Simulation summary

[r2SCAN ΔSCF on HSE06 geometries] a-HfO2/a-InGaZn4O7 stack, Hf atom (bonded to 5 O at 1.99 to 2.16 Å; 2.4 Å from the defect's centre; 0.4 Å into the amorphous HfO2 from the interface) at an O vacancy (charge +2; 0.6 Å into the amorphous InGaZn4O7 from the interface) in a stack (remark: atoms' shifts narrowly missed their lab check; one small model of the interface; includes a wider rearrangement of the stack; the frozen core made Hf's shifts 21% too large in test molecules): Hf 4f XPS peak shift toward higher binding energy from the average position inside the amorphous HfO2 before the defect is introduced = 0.42 eV
[r2SCAN ΔSCF on HSE06+D3(BJ) geometries] a-HfO2 on monolayer MoS2, Hf atom (bonded to 7 O at 2.01 to 2.73 Å; 2.5 Å from the defect's centre; 5.3 Å into the amorphous HfO2 from the interface) at an O vacancy (charge +2; 5.1 Å into the amorphous HfO2 from the interface) in a stack (remark: atoms' shifts narrowly missed their lab check; one small model of the interface; includes a wider rearrangement of the stack; the frozen core made Hf's shifts 21% too large in test molecules): Hf 4f XPS peak shift toward higher binding energy from the average position inside the amorphous HfO2 before the defect is introduced = 0.54 eV
[r2SCAN ΔSCF on HSE06 geometries] HfO2/SiO2 (IL)/Si(001), Hf atom (bonded to 8 O at 2.08 to 2.46 Å; 2.1 Å into the amorphous HfO2 from the SiO2/HfO2 interface nearest the channel's upper face) in a stack (remark: atoms' shifts narrowly missed their lab check; one small model of the interface; a final state kept from drawing electrons into an empty level; the frozen core made Hf's shifts 21% too large in test molecules): hafnium 4f binding energy minus its average over the interior of the amorphous HfO2 layer = 0.36 eV
[r2SCAN ΔSCF on HSE06 geometries] (001)-oriented monoclinic HfO2 on amorphous SiO2, Hf atom (bonded to 6 O at 2.07 to 2.37 Å; 2.0 Å from the defect's centre; 4.2 Å into the monoclinic HfO2 from the interface) at an O vacancy (charge -2; 5.9 Å into the monoclinic HfO2 from the interface) in a stack (remark: atoms' shifts narrowly missed their lab check; one small model of the interface; the frozen core made Hf's shifts 21% too large in test molecules): ΔE_B(Hf 4f) relative to the same atom in the defect-free system = -2.21 eV
[PBEsol ΔSCF on r2SCAN geometries] monoclinic hafnium(IV) oxide (space group #14), barium-sulfur pair (Ba_Hf–S_O), charge -2, on the O site with 3 Hf at 2.04 to 2.14 Å, atom: Hf with 6 O at 2.02 to 2.25 Å and 1 S at 2.44 Å, 2.4 Å from the defect (remark: such values missed their lab check, which had only other elements; the frozen core may make Hf's shifts 10 to 20% too large): Hf 4f core-level shift (CLS) referenced to the ideal bulk crystal = -0.69 eV
[r2SCAN ΔSCF on HSE06 geometries] Hf0.5Zr0.5O2/SiO2 (IL)/Si(001), Hf atom (bonded to 6 O at 1.97 to 2.41 Å; 4.3 Å from the defect's centre; 0.7 Å into the amorphous SiO2 from the SiO2/Hf0.5Zr0.5O2 interface nearest the channel's lower face) at interstitial H (charge +1; 2.8 Å into the amorphous SiO2 from the SiO2/Hf0.5Zr0.5O2 interface nearest the channel's lower face) in a stack (remark: atoms' shifts narrowly missed their lab check; one small model of the interface; a final state kept from drawing electrons into an empty level; the frozen core made Hf's shifts 21% too large in test molecules; includes this model's interface dipole): Hf 4f XPS peak shift toward higher binding energy from the average position inside the amorphous Hf0.5Zr0.5O2 before the defect is introduced = 0.93 eV
[HSE06 ΔSCF on r2SCAN geometries] hafnium zirconate (space group #7), lanthanum-nitrogen pair (La_Zr–N_O), polar orthorhombic phase, Hf and Zr in alternate (001) planes, charge 0, on the O site with 2 Zr at 2.04 to 2.16 Å and 1 Hf at 2.13 Å, atom: Hf with 6 O at 2.00 to 2.25 Å and 1 N at 2.14 Å, 2.1 Å from the defect (remark: such values missed their lab check, which had only other elements; the frozen core may make Hf's shifts 10 to 20% too large): Hf 4f core-level shift (CLS) referenced to the ideal bulk crystal = -0.24 eV
[r2SCAN ΔSCF on HSE06 geometries] a-HfO2/a-Al2O3 stack, Hf atom (bonded to 5 O at 2.03 to 2.76 Å; 1.8 Å from the defect's centre; 0.5 Å into the amorphous HfO2 from the interface) at an O vacancy (charge -2; 0.5 Å into the amorphous HfO2 from the interface) in a stack (remark: atoms' shifts narrowly missed their lab check; one small model of the interface; includes a wider rearrangement of the stack; the frozen core made Hf's shifts 21% too large in test molecules): Hf 4f XPS peak shift toward higher binding energy from the average position inside the amorphous HfO2 before the defect is introduced = -1.02 eV
[PBEsol ΔSCF on r2SCAN geometries] Mo(110)–monoclinic HfO2(010)–Mo(110) junction with O added at an areal density of 5.6 nm⁻², Hf atom (bonded to 1 H at 1.98 Å and 6 O at 2.06 to 2.29 Å; bonded to the added H; 2.7 Å into the monoclinic HfO2(010) from the electrode's outer plane) at interstitial H (1.6 Å into the monoclinic HfO2(010) from the electrode's outer plane) in a stack (remark: atoms' shifts narrowly missed their lab check; one small model of the interface; the shift's zero is unsure by a few tenths of an eV; the frozen core made Hf's shifts 21% too large in test molecules): binding-energy shift of the Hf 4f photoelectron line from its mean position in defect-free m-HfO2(010) at 3–5.5 Å from the metal = -0.63 eV, Hf 4f binding-energy shift excluding final-state screening, referenced to the average 3 to 5.5 Å from the metal in monoclinic HfO2(010) without the defect = -0.26 eV, Hf 4f core-level shift due to final-state effects, taking as reference the mean line 3 to 5.5 Å from the metal in the defect-free monoclinic HfO2(010) film = -0.37 eV
[r2SCAN ΔSCF on HSE06 geometries] orthorhombic Hf0.5Zr0.5O2(100) film on an amorphous SiO2 substrate, Hf atom (bonded to 6 O at 1.95 to 2.32 Å; 2.7 Å from the defect's centre; 1.3 Å into the orthorhombic Hf0.5Zr0.5O2 from the interface) at an O vacancy (charge +2; 3.0 Å into the orthorhombic Hf0.5Zr0.5O2 from the interface) in a stack (remark: atoms' shifts narrowly missed their lab check; one small model of the interface; the alloy is an ordered stand-in; the frozen core made Hf's shifts 21% too large in test molecules): Hf 4f core-level binding energy shift, referenced to the mean line inside orthorhombic Hf0.5Zr0.5O2 without the defect = 0.18 eV
[PBEsol ΔSCF on r2SCAN geometries] monoclinic HfO2(010) between TiN(001) electrodes with 7.5 more O per nm², Hf atom (bonded to 6 O at 2.06 to 2.19 Å; 2.5 Å from the defect's centre; 3.0 Å into the monoclinic HfO2(010) from the electrode's outer plane) at C on O's site (1.0 Å outside the electrode's outer plane) in a stack (remark: atoms' shifts narrowly missed their lab check; one small model of the interface; includes a wider rearrangement of the stack; atoms move off their sites; the frozen core made Hf's shifts 21% too large in test molecules): ΔE_B(Hf 4f) relative to the same atom in the defect-free system = 0.07 eV, initial-state term of ΔE_B(Hf 4f) relative to the same atom in the defect-free model = 0.39 eV, final-state contribution to the Hf 4f core-level shift relative to the same atom without the defect = -0.32 eV
[PBEsol ΔSCF on r2SCAN geometries] cubic yttrium sesquioxide (space group #206), fluorine-hafnium pair (F_O–Hf_Y), charge 0, on the Y site with 6 O at 2.25 to 2.33 Å, atom: Hf with 5 O at 2.07 to 2.23 Å, part of the defect (remark: such values missed their lab check, which had only other elements; the frozen core may make Hf's shifts 10 to 20% too large): Hf 4f core-level shift with respect to Hf_Y in the +1 charge state = -0.85 eV
[PBEsol ΔSCF on HSE06 geometries] a-HfO2/a-In3GaZn2O8 stack, Hf atom (bonded to 6 O at 2.00 to 2.27 Å; 3.1 Å from the defect's centre; 4.4 Å into the amorphous HfO2 from the interface) at an O vacancy (charge +2; 5.5 Å into the amorphous HfO2 from the interface) in a stack (remark: atoms' shifts narrowly missed their lab check; one small model of the interface; includes a wider rearrangement of the stack; atoms move off their sites; the frozen core made Hf's shifts 21% too large in test molecules; not converged with the cell's size): ΔE_B(Hf 4f) relative to the same atom in the defect-free system = 0.63 eV, initial-state term of ΔE_B(Hf 4f) relative to the same atom in the defect-free model = 0.66 eV
[PBEsol ΔSCF on HSE06 geometries] HfO2-covered GaN(0001), Hf atom (bonded to 4 O at 2.04 to 2.15 Å and 2 N at 2.37 to 2.41 Å; 3.1 Å from the defect's centre; 0.9 Å into the amorphous HfO2 from the interface at the N face (000-1) of GaN) at an N dangling bond (backed by three Ga) (charge 0; spin moment 1 μB; 1.2 Å into the GaN from the interface at the N face (000-1) of GaN) in a stack (remark: atoms' shifts narrowly missed their lab check; one small model of the interface; the mean of any spin-split line; the frozen core made Hf's shifts 21% too large in test molecules): ΔE_B(Hf 4f) relative to the same atom in the defect-free system = -0.09 eV